Crystal & Case & Method & Remark & Migration energy of the Cu–vacancy pair on Rh sites along [-101] [eV] & Migration energy of the Cu–vacancy pair on Rh sites along [1-21] [eV] \\
\hline
Cu diffusion along the coincidence interface of Rh(111) with Si-terminated 3C-SiC(111) & matched at 4:3 surface cells, rotated by 30°, SiC strained by 0.7% and 0.7% & GGA-PBEsol & the same calculation in r2SCAN missed its lab check; an idealized interface & 1.56 & 1.56 \\